First-principles data

bare Ru(0001), reaction [C2H5O]* + Hf(OtBu)4 → OtBu* + [C2H5O]Hf(OtBu)3 (Hf(OtBu)4 = tetrakis(tert-butoxo)hafnium) at a full inhibitor layer of ethanol (bound by EtOH → C2H5O* + ½ H2; 5.7 per nm²), 1.57 nm² cell, gas at 10 Pa by transition-state theory on r²SCAN+rVV10 (remark: not checked against measurements; from a constrained structure, not a true saddle; with estimated vibrations) → log10 of the prefactor of the reaction from the adsorbed state in s⁻¹ (250 °C) 11.8, log10 of the rate constant of the reaction from the adsorbed state in s⁻¹ (250 °C) -25.0
monoclinic HfO2 [P21/c], Si on Hf's site next to interstitial O, in its lowest form at each charge by HSE06 hybrid DFT (remark: not checked against measurements) → relaxation volume (charge 0) 5.2 Å³, slope of the formation energy with tensile biaxial strain in the (001) plane (charge 0) 22 meV/%, slope of the formation energy with tensile strain under uniaxial stress along [100] (charge 0) 30 meV/%
InGaZnO4 [P2/m, No. 10], P substituting for O, cation-ordered model, O sublattice site surrounded by 3 In + 1 Zn at 2.12 Å on average, spin moment 0 μB at charge +7 and 1 μB at charge +6, higher-energy local minimum at charge +7 by HSE06 hybrid DFT (remark: it has rearranged away from the named sites; one charge is never the lowest (negative U); an unsure charge correction) → transition level above valence band (+7/+6) 0.60 eV, transition level below conduction band (+7/+6) 2.42 eV
Cl/Si(001)-(2×1) with rebonded SB-type steps, reaction SiH3(g) + Cl* → SiH3Cl(g) (abstraction by a radical) at a surface Si atom that is rebonded to a step, 4.73 nm² supercell by r²SCAN+rVV10 → Si-Cl distance at the transition state (a bond that the reaction forms) 2.11 Å, Si-Cl distance at the transition state (a bond that the reaction breaks) 2.67 Å, lower bound on the transition state's imaginary frequency 111 cm-1
cyclopentadienyl adsorbates on molybdenum (111), supercell area of 1.55 nm² by RPBE//rev-vdW-DF2 (remark: not checked against measurements; at best metastable in rev-vdW-DF2; a forced packing, past saturation) → mean formation energy per adsorbate (5.8 per nm², against CH4(g) and H2(g)) 7.22 eV
OH-terminated α-cristobalite SiO2(101) bearing 4.9 single Si–OH groups per square nanometer, Si atom (in C2H8NSi; bonded to 2 H and N, and to O of the surface) of the adsorbed product of the step O-SiH2(NEt2)* → O-SiH2(NHEt)* + CH2=CH2 (earlier: SiH2(NEt2)2 binds at O-H and loses NEt2 as HNEt2), coverage = 0.61/nm2 by PBEsol ΔSCF on r²SCAN+rVV10 geometries (remark: not checked against measurements; the product may have lower forms) → core-level Si 2p3/2 binding-energy shift (relative to Si bonded to 2 H and 2 N in gaseous SiH2(NEt2)2) 1.32 eV
heavily beryllium-doped GaN (P63mc, 2.78% of the gallium replaced, 1.2×10²¹ dopant atoms/cm³), periodic neutral impurities, r2SCAN lattice of the undoped host, spin-orbit coupling neglected by TASK on r²SCAN geometries (remark: the same calculation in HSE06 missed its lab check) → rise of the absorption edge 0.278 eV, optical effective mass of the holes 1.43 m_e, unscreened plasma energy 1.09 eV
interstitial H in amorphous Ga-Zn oxide (Ga:Zn = 1:1), mean over sites, Fermi level at the conduction band minimum, against ½H2 by HISS (remark: a learned potential made the glass; not checked against measurements) → formation energy (charge +1) 0.24 eV, formation energy (charge -1, counting only the hydride at -1) 0.23 eV
amorphous Ta2O5 surface bearing 4.7 OH groups per nm², reaction O-H* + Ru(tmm)(CO)3 → O-Ru(CO)3(tmm·H)* (Ru(tmm)(CO)3 = tricarbonyl(trimethylenemethane)ruthenium) at a full inhibitor layer of (dimethylamino)trimethylsilane (bound by SiMe3(NMe2) + H* → SiC3H9* + C2H7N; 3.9 per nm²), 1.27 nm² surface unit cell, gas-phase pressure of 10 Pa by transition-state theory on ωB97M-V//r²SCAN+rVV10 (remark: not checked against measurements; a structure isn't fully relaxed; from a constrained structure, not a true saddle; one patch of a glass that a learned potential made; the final products' energy is unknown; the slab has a lower form; with estimated vibrations) → log10 of the net rate per site in s⁻¹, ignoring competing reactions (150 °C) -65.7, log10 of the net rate per site in s⁻¹, ignoring competing reactions (250 °C) -53.3, log10 of the net rate per site in s⁻¹, ignoring competing reactions (350 °C) -44.8
gaseous IrI4, name: iridium tetraiodide by PBE0-D3(BJ)//ωB97X-D3(BJ) (remark: not checked against measurements; a ground state's spin is unsure; probably a little low, as the bonds to iodine come out too short) → anion vertical detachment energy 3.99 eV
Al [Fm-3m, No. 225], substrate-free layer, 0.46 nm thick, parallel to the (111) plane, at 300 K, for charge transport in the [10-1] direction in a slab of 2 atomic planes by RPBE on rescaled r²SCAN geometries (remark: not checked against measurements) → ballistic conductance per width (Fermi level shifted by -0.2 eV) 10.1 G₀/nm, ballistic conductance per width (Fermi level shifted by -0.1 eV) 10.3 G₀/nm, ballistic conductance per width (Fermi level shifted by +0.1 eV) 9.89 G₀/nm, ballistic conductance per width (Fermi level shifted by +0.2 eV) 9.25 G₀/nm
the gas-phase reaction MoO2Br2 + SiH(OSiH3)3 → Mo(OSi(OSiH3)3)(OH)Br2, second reactant: a molecular model of a hydride; surface modeled: silica by ωB97M-V on a saddle from the learned potential OrbMol-v2 (remark: not checked against measurements; DFT didn't confirm this saddle) → transition-state electronic energy relative to the separated reactants (triplet path) 211.2 kJ/mol
CHF2* → CF2* + H* on Ir(211) by optB88-vdW//rev-vdW-DF2 (remark: not checked against measurements) → reaction energy (each species adsorbed separately) -0.69 eV
adsorbed CF on β-Si3N4(0001) with surface densities of 6.0 nm⁻² NH2 and 6.0 nm⁻² NH, molecularly adsorbed at 0.67 per nm² by r²SCAN+rVV10 (remark: not checked against measurements; at best metastable, as a reacted form is lower in r2SCAN+rVV10) → adsorption energy (negative if bound) -1.28 eV
gas-phase dissociative electron attachment e⁻ + AlH2(SMe) → AlH(SMe)⁻ + H by PBE0-D3(BJ)//ωB97X-D3(BJ) (remark: not checked against measurements) → thermochemical threshold energy at 0 K 1.92 eV